Calculated properties

A pair made of a Cd-for-Ga substitution and a vacant Ga site in wurtzite gallium(III) nitride in P6_3mc, hexagonal (N↑ − N↓ equivalent to 0 μB at q = 0 and 1 μB at q = -1, higher-lying local minimum at q = -1) was studied in hybrid DFT (HSE06) (remark: the same atoms are lower as another defect; such barriers missed their lab check, and real ones can be far lower), where its classical barrier for electron capture at charge state 0 (configuration-coordinate diagram) equals 0.04 eV, its Marcus activation energy for electron capture by the defect in charge state 0 equals 0.03 eV and its nonradiative hole capture barrier in the Marcus approximation, charge state -1 before capture equals 0.20 eV.
Within hybrid DFT (HSE06), N at an interstitial site in cubic indium sesquioxide (total magnetic moment 2 μB for q = +1 and 1 μB for q = 0) (remark: the host also self-traps holes; such barriers missed their lab check, and real ones can be far lower) is found to have a classical barrier to hole trapping by the defect in charge state 0, from configuration-coordinate curves of 0.36 eV.
A Li-for-Al substitution in alpha-aluminium oxide in R-3c, rhombohedral (total magnetic moment 1 μB for q = -1 and 0 μB for q = -2) was studied in DD-r2SCAN (remark: from an extrapolated curve; such barriers missed their lab check, and real ones can be far lower), where its classical barrier to hole trapping by the defect in charge state -2, from configuration-coordinate curves equals 0.23 eV.
A C-for-La substitution in A-lanthanum(III) oxide (N↑ − N↓ equivalent to 1 μB at q = -2 and 2 μB at q = -3, higher-lying local minimum at q = -3) was studied in DD-r2SCAN (remark: it has rearranged away from the named sites; one charge is never the lowest (negative U); the same atoms are lower as another defect; one vibration describes it poorly; from an extrapolated curve; such barriers missed their lab check, and real ones can be far lower), where its classical barrier for electron capture at charge state -2 (configuration-coordinate diagram) equals 0.04 eV and its Marcus activation energy for electron capture by the defect in charge state -2 equals 0.05 eV.